am-InGaZnO4, O atom (bonded to 2 In and 2 Zn; 2.78 Å from the defect) at an O vacancy holding one H (charge -1; as H on metal; the missing O was bonded to 1 In and 2 Ga; nearest metals Ga at 1.5 Å, Zn at 1.6 Å, Zn at 2.3 Å, Ga at 2.5 Å and Ga at 3.0 Å) / DFT-r2SCAN (remark: not checked against measurements; a learned potential made the glass; metals trap two of the electrons, and in HSE06 such forms are almost never as stable as charge +1; without the cell's charged background, about 0.2 eV higher per unit of positive charge; with the core hole its sign may differ) / initial-state ΔBE(O 1s) vs. the O mean in the defect-free film -0.32 eV / defect-induced initial-state shift in the O 1s binding energy of the same atom -0.40 eV